Calculated properties

Compound & Case & Functional & Remark & Adsorption energy, negative when adsorption is favourable [eV] \\
\hline
AlMe3 adsorbed on α-cristobalite SiO2(101) with 4.9 Si-H per nm² & coverage 0.61 per nm², intact & CCSD(T)-corrected RPA+rSE//r2SCAN+rVV10 & not checked against measurements; counts from the monomer, though the vapour can be largely dimers & -0.50 \\